Calculated properties

Compound  Space group  System  Functional  Remark  Result
HfZrO₄  #7  W substitutional on Hf complexed with a vacancy on the O sublattice, polar orthorhombic phase, Hf and Zr in alternate (001) planes, charge -1, spin 1/2, on the O site with 1 Hf and 2 Zr at a mean 2.11 Å, about C1 symmetry, nucleus: Zr with 6 O at 2.15 to 2.40 Å and 1 W at 2.81 Å, 2.81 Å from the atom with the most spin  DFT-HSE06  not checked against measurements; this charge is never the stable one; the ground state is unsure  quadrupole coupling eQVzz/h of ⁹¹Zr -47.7 MHz; field-gradient asymmetry η 0.82
monoclinic ZrO₂  #14  Ca substitutional on Zr complexed with a Ta substitutional on Zr, charge -2, spin 1/2, about C1 symmetry, nucleus: Zr with 7 O at 1.98 to 2.34 Å, 3.9 Å from the atom with the most spin  PBEsol on HSE06 geometries  not checked against measurements  quadrupole coupling eQVzz/h of ⁹¹Zr -33.8 MHz